compound & functional & remark & harmonic-oscillator adsorption free energy at 10 Pa, 200 °C [eV] & harmonic-oscillator adsorption free energy at 10 Pa, 300 °C [eV] & harmonic-oscillator adsorption free energy at 10 Pa, 400 °C [eV] \\
\hline
AlCl adsorbed on the Ir(111) surface & optB88-vdW//rev-vdW-DF2 & the same calculation in rev-vdW-DF2 missed its lab check on binding energies & -2.32 & -2.09 & -1.86 \\
SiH$_{3}$OCH(CH$_{3}$)$_{2}$ on the Si-terminated (111) surface of C54-phase TiSi$_{2}$ & optB88-vdW//rev-vdW-DF2 & the same calculation in rev-vdW-DF2 missed its lab check on binding energies & 0.60 & 0.87 & 1.13 \\
CO2 adsorbed on Ru(0001) & r²SCAN+rVV10//rev-vdW-DF2 & the same calculation in rev-vdW-DF2 missed its lab check on binding energies & 0.40 & 0.64 & 0.88 \\
Si$_{3}$H$_{8}$ adsorbed on the (111) facet of NiSi$_{2}$ with Si as the terminating layer & optB88-vdW//rev-vdW-DF2 & the same calculation in rev-vdW-DF2 missed its lab check on binding energies & 0.60 & 0.85 & 1.09 \\